First-principles data

Calculations on Li2ClBr (space group P3m1) with DFT-PBEsol yield a formation energy of -1.76 eV/atom. Calculations on ScInGeSiO7 (space group P1) with MACE-MPA-0 (machine-learned potential) yield a formation energy of -2.55 eV/atom. With RPBE, we obtain for Ru3Ga (space group P63/mmc) (remark: doubtful: it includes the strain energy of another functional's geometry) a formation energy of 0.07 eV/atom. Calculations on GdY2Fe9 (space group R3m) with DFT-PBE yield a formation energy of -0.04 eV/atom. Calculations on MoSeTe (space group P21/m) with DFT (LDA) (remark: doubtful: it includes the strain energy of another functional's geometry) yield a formation energy of -0.40 eV/atom. With PET-OMat-S (machine-learned potential), we obtain for Cd2Hg2ZnS5 (space group Imm2) a formation energy of -0.46 eV/atom. Calculations on In2Al6As5N3 (space group Pm) with DFT-PBEsol yield a formation energy of -0.43 eV/atom. Calculations on Pb2HfSnO6 (space group Amm2) with DFT-PBE yield a formation energy of -1.99 eV/atom. With WC, we obtain for TaNbC2 (space group P4/mmm) (remark: doubtful: it includes the strain energy of another functional's geometry) a formation energy of -0.67 eV/atom. With AM05, we obtain for YInGa2Al4O12 (space group R3) (remark: doubtful: it includes the strain energy of another functional's geometry) a formation energy of -2.47 eV/atom. Calculations on Zn8S4Se3Te (space group Pm) with r2SCAN+D4 yield a formation energy of -0.87 eV/atom. With DFT-PBEsol, we obtain for alpha-WSi2 (remark: doubtful: it includes the strain energy of another functional's geometry) a formation energy of -0.44 eV/atom. In experiments on it, the formation enthalpy is -22.168 kcal/mol (298 K). With MACE-MPA-0 (machine-learned potential), we obtain for a sheet of BiSbSe3 (space group R3m) (1 layer) (remark: doubtful: it includes the strain energy of another functional's geometry) a formation energy of -0.34 eV/atom. Calculations on monoclinic CsH2PO4 (space group P21/m) with DFT-PBE yield a formation energy of -1.86 eV/atom. Experiment gives it a formation enthalpy of -374 kcal/mol (298 K). Calculations on BaSrHf2O6 (space group Imm2) with vdW-DF-C09 (remark: doubtful: it includes the strain energy of another functional's geometry) yield a formation energy of -3.73 eV/atom. Calculations on Al8Te2Se3S3 (space group P3m1) with PBE+D3(BJ) yield a formation energy of -0.61 eV/atom. Calculations on Zn7Hg2S3Te6 (space group Cm) with PET-OMat-S (machine-learned potential) yield a formation energy of -0.43 eV/atom. With DFT-PBE, we obtain for cubic ZnTe a formation energy of -0.49 eV/atom. Experimentally, ZnTe (F-43m) has a formation enthalpy of -120 kJ/mol (zincblende (B3), 298 K). Calculations on Nb2Mo2Se3S3 (space group Pm) with DFT-r2SCAN yield a formation energy of -0.91 eV/atom. Calculations on LaRh2As2 (space group P4/nmm) with DFT-PBE yield a formation energy of -0.95 eV/atom. With DFT (LDA), we obtain for GaAl (space group Aem2) a formation energy of 0.06 eV/atom. Calculations on HfSi2N4 (space group I-42d) with PET-MAD-S 1.6 (machine-learned potential) yield a formation energy of -1.36 eV/atom. Calculations on Nb3O7F (space group Cmmm) with SevenNet-0 (machine-learned potential) yield a formation energy of -2.62 eV/atom. With PBE+D3(BJ), we obtain for In2AlGaAsSb3 (space group Amm2) a formation energy of -0.09 eV/atom.